- an O vacancy near the interface of amorphous ZrO2 on amorphous Al2O3, 0.1 Å into the amorphous Al2O3 from interface 1: TASK (remark: one site in one model; one charge is only metastable; the same calculation in HSE06 missed its lab check) E(-1/-2) − E$_{V}$, with E$_{V}$ of amorphous ZrO$_{2}$ 4.93 eV